Computed values

HSE06 on r²SCAN geometries run on amorphous Ga-Zn oxide (Ga:Zn = 2:1), O atom (bonded to 2 Ga and 1 Zn at 1.85 to 1.92 Å), defect-free, quenched sample 8 (remark: such values missed their lab check; a learned potential made the glass) finished: ¹⁷O quadrupolar coupling constant C_Q = 5.16 MHz